Calculated properties

Calculations on the (110) surface of NpTe (space group Fm-3m) (4.3 Å film) with r2SCAN yield an electronic density of states near the Fermi level (within about 0.2 eV) of 1.022 states/eV per atom, a spin polarisation near the Fermi level of 99.35 % and a maximum site-projected spin moment of 4.396 μB.

Calculations on ZnBeMgTe3(11-20) surface (space group #156) (4.2 Å thick layer) with HISS+SOC yield a calculated minimum direct band gap of 3.228 eV.

Calculations on a Cd_Al center in AlAg4Mg3 (space group #166) (1-in-4 replacement) with PBEsol yield an electronic density of states near the Fermi level (within about 0.4 eV) of 0.270 states/eV per atom.

With HSE06, we obtain for RuCoYGe2(100) surface (space group #119) (4.0 Å thick layer) (remark: doubtful) a magnetization M of 0.4 μ_B/atom.

With HSE06, we obtain for Zr8N3O2 (space group #12) (remark: doubtful: it includes the strain energy of another functional's geometry) a formation energy per atom of -1.7 eV per atom.

With r2SCAN, we obtain for ordered Mg0.125Hg0.125Cd0.75S0.5Se0.5 (space group #6) a mean atomic volume of 27 Å³/atom.

With r2SCAN, we obtain for In substituting for Co in CoGa2S4 (space group I-4) (12.5% In) a total magnetization of the cell of 20 μB and a maximum site-projected spin moment of 2.370 μB.

With r2SCAN, we obtain for a P_Te center (site 2 of 2) in Y4SiSbTe2 (space group #10) (with 12.5% phosphorus) an electronic density of states near the Fermi level (within about 0.4 eV) of 0.236 states/eV per atom.

Calculations on an Al_Ge center in Ga2Na2GeSe6 (space group #43) (1-in-4 replacement) with HSE06 yield a ΔE_sub of -0.4 eV.

With r2SCAN, we obtain for a neutral Hg vacancy (site 2 of 7) in Hg7ZnSe3Te5 (space group Cm) (48-atom cell, from the pure elements) a formation enthalpy of 1.9 eV.

With GFN1-xTB (tight binding), we obtain for ordered Al0.5In0.25Ga0.25P0.75Sb0.25 (space group #38) a shear modulus (VRH average) of 26.73 GPa, a modulus of elasticity (Hill average) of 71.37 GPa, a frequency of the highest optical mode at Γ in the computed cell of 402.3 cm^-1, a VRH Poisson's ratio of 0.335, a H_V (empirical estimate) of 4.036 GPa and a longitudinal wave velocity of the polycrystalline aggregate of 5.183 km/s.

Calculations on ordered PbS0.6Se0.4 (space group #12) with HSE06 yield a mean atomic volume of 28 Å³/atom.

Calculations on SnZnTi6 (space group #123) with r2SCAN yield a calculated density of 5.767 g/cm³, a mean nearest-neighbor separation of 2.843 Å, an average bond length from Sn to its 12 closest atoms of 2.910 Å and an average bond length from Zn to its 12 closest atoms of 2.858 Å.

With B1WC, we obtain for a Pb_Bi center in BiLi2RbCl6 (space group #148) (1-in-4 replacement) a calculated largest energy gap near the Fermi level of 3.168 eV, a calculated ε(lowest unoccupied) − ε(highest occupied) of 1.085 eV, a total magnetization of the cell of 1 μB and a maximum site-projected spin moment of 0.236 μB.

With HSEsol, we obtain for a 2D sheet of In2Sb4Se4Te5 (space group #8) (number of layers: 2) a conduction band minimum below the vacuum level of 4.9 eV.

With HSE06, we obtain for SnNi2Y2(010) surface (space group #71) (11.1 Å thick layer) an electronic density of states near the Fermi level (within about 0.2 eV) of 0.479 states/eV per atom.

With PBEsol+DMFT, we obtain for CrV2Ti3C6 (space group #12) a max. long-lived d moment (PM state) of 0.506 μB and a largest unscreened (instantaneous) d-shell local moment of 1.943 μB.

With PBEsol, we obtain for Pd12W(001) surface (space group #204) (3.7 Å thick layer) a calculated energy gap of 0.0 eV.

With PBEsol, we obtain for a Zn_Li center in MnLiO2 (space group #70) (1-in-8 replacement) a total magnetization of the cell of 0.993 μB and a maximum site-projected spin moment of 3.556 μB.

Calculations on NiTiHf (space group #62) with vdW-DF-cx yield an electronic density of states near the Fermi level (within about 0.4 eV) of 0.976 states/eV per atom.

Calculations on VTiO4 (space group #109) with PBEsol yield an electronic density of states near the Fermi level (within about 0.4 eV) of 0.337 states/eV per atom, a spin polarisation near the Fermi level of 79.74 %, a maximum site-projected spin moment of 0.944 μB and an enthalpy of mixing ΔH_mix from the P42/mnm end members VO2 and TiO2 of 18.55 meV/atom.

Calculations on ZnCoRhTi(110) surface (space group #216) (10.4 Å thick layer) with OFR2 yield an electronic density of states near the Fermi level (within about 0.2 eV) of 0.615 states/eV per atom.

With MGGAC, we obtain for Cs6Fe2O5 (space group Cm) a maximum site-projected spin moment of 3.458 μB.

Calculations on In4RhIr3(100) surface (space group #139) (6.9 Å thick layer) with PBEsol yield an E_surf of 1.3 J/m2.